{"compound": "Ir5BaSi3", "space_group": "Cmcm", "method": "DFT (r2SCAN)", "DOS at E_F with SOC [per eV per atom]": 0.61}
{"compound": "SnInNaF6", "space_group": "P4_2nm", "method": "DFT (r2SCAN)", "electron DOS effective mass [m_e]": 4.0, "effective conduction band density of states (300 K) [cm^-3]": 2e+20, "CB1–CB2 separation [eV]": 0.00, "hole effective mass m_h* [m_e]": 3.0, "DOS effective mass m*_DOS (holes) [m_e]": 13, "valence-band effective DOS at 300 K [cm^-3]": 1.2e+21}
{"compound": "PdRu2La6", "space_group": "C2/m", "method": "DFT (r2SCAN)", "DOS at E_F [per eV per atom]": 0.96}
{"compound": "Rh4Ca3P4", "space_group": "I-43m", "method": "DFT (r2SCAN)", "mean net atomic charge of Ca from Bader analysis [e]": 1.40, "mean net atomic charge of Rh from Bader analysis [e]": -0.47, "mean net atomic charge of P from Bader analysis [e]": -0.58}